(0001)-oriented β-Si3N4 with 6.0 NH2 and 6.0 NH surface species per nm², band of the N-H stretch of weakly hydrogen-bonded NH bonded to two Si (2 modes per cell) at the reacting site before the step N-H* + SiHCl3 → N-SiHCl2* + HCl, 1.5 nm² per periodic cell
functional: r2SCAN+rVV10
remark: such values missed their lab check in r2SCAN+rVV10
harmonic wavenumber (intensity-weighted mean): 3394 cm-1
harmonic wavenumber with D in place of H: 2479 cm-1

clean MgO(100), band of the rock of CH3 bonded to Si (mixed with the antisymmetric Si-C stretch of CH3 bonded to Si; the 3rd highest in wavenumber of 3 such; one mode per cell) at the reacting site after the step SiMe3(NMe2) → SiMe3* + NMe2*, 1.4 nm² per periodic cell
functional: r2SCAN+rVV10
remark: such values missed their lab check in r2SCAN+rVV10; the product may have lower forms
harmonic wavenumber: 692 cm-1

(2×1)-reconstructed Si(001) with all other surface sites left bare, band of the bend of SnH bonded to three Si (2 modes per cell) at the reacting site before the step H* + H* → H2(g) (at the two atoms of one dimer (Si-H and Sn-H)), 2.4 nm² per periodic cell
functional: rev-vdW-DF2
harmonic wavenumber (intensity-weighted mean): 433 cm-1

alpha-cristobalite SiO2 (101) surface carrying 4.9 × 10¹⁴ single silanols/cm², band of the O-H stretch of weakly hydrogen-bonded OH bonded to Si (the lower in wavenumber of 2 such; 4 modes per cell) at the reacting site after the step O-SiMe3* + BCl3 → O-BCl2* + SiMe3Cl (earlier: SiMe3(NMe2) binds at O-H and loses NMe2 as HNMe2), 1.6 nm² per periodic cell
functional: DFT (PBEsol)
remark: such values missed their lab check in r2SCAN+rVV10; the product may have lower forms
harmonic wavenumber (intensity-weighted mean): 3584 cm-1

H/In0.5Ga0.5P(001)-2×2, band of the symmetric C-H stretch of CH3 bonded to Zn (one mode per cell) at the reacting site after the step Zn(CH3)2(g) + H* → ZnCH3* + CH4(g) (at a surface P atom; with one H on each dimer), 1.3 nm² per periodic cell
functional: r2SCAN+rVV10
remark: the product may have lower forms
harmonic wavenumber: 3018 cm-1
anharmonic wavenumber (Morse estimate): 2890 cm-1
harmonic wavenumber with D in place of H: 2163 cm-1

amorphous InGaZnO4 with 6.9 OH per nm², gain peak (mostly the O-H stretch of OH bonded to Ga) in the infrared difference spectrum (after less before, reacting groups only, field normal to the surface, 20 cm-1 line width) of the step O-ZrCl3* + H2O → O-ZrCl2(OH)* + HCl (earlier: ZrCl4 binds at O-H and loses Cl as HCl), 1.2 nm² cell
functional: r2SCAN+rVV10
remark: such values missed their lab check in r2SCAN+rVV10; one small patch, and a learned potential made the glass; other bonds also changed, which the equation doesn't show; the product may have lower forms
harmonic wavenumber: 3814 cm-1

hydroxylated (-111)-oriented monoclinic HfO2 surface with 2.3 × 10¹⁴ terminal and 2.3 × 10¹⁴ bridging OH per cm², band of the bend of OH bonded to two Hf (the highest in wavenumber of 4 such; one mode per cell) at the reacting site after the step O-H* + SiH3(NSi2H6) → O-SiH3* + disilazane, 1.3 nm² per periodic cell
functional: r2SCAN+rVV10
remark: such values missed their lab check in r2SCAN+rVV10; the product may have lower forms
harmonic wavenumber: 1044 cm-1
harmonic wavenumber with D in place of H: 761 cm-1

monoclinic zirconia [P2_1/c, no. 14], Nb-Si pair (Nb_Zr–Si_Zr), charge +1, C1 symmetry, local vibrational mode: the highest of 2, mainly a stretch of O-Si
functional: HSE06 at r2SCAN's lattice
remark: its lab check passed, but had no case like this
harmonic wavenumber: 941 cm-1